Q: What does HSE12s give for Pb substituting for Cu in Cu2CoSnSe4 (I-42m) (1 in 8) (remark: doubtful)?
A: The total spin moment m_s of the cell is 0.000 Bohr magnetons and the maximum spin magnetic moment on a single atom is 2.633 Bohr magnetons.

Q: What does r2SCAN+rVV10 give for Cd₉Al₂Zn₁₃O₂₄ (P31m) (intermediate pair configuration) (remark: doubtful: the moment doesn't fit the electron count, so bands are partly filled on this k-mesh)?
A: The total spin moment m_s of the cell is 0.559 Bohr magnetons and the maximum spin magnetic moment on a single atom is 0.023 Bohr magnetons.